{"formula": "VWIr2", "sg": "Cmmm", "xc": "DFT-LDA", "volume [Å³ per atom]": 13.9}
{"formula": "A15 V3Si", "sg": "Pm-3n", "xc": "HISS", "softest optical mode frequency at q = 0 (negative if unstable) [1/cm]": 78.34}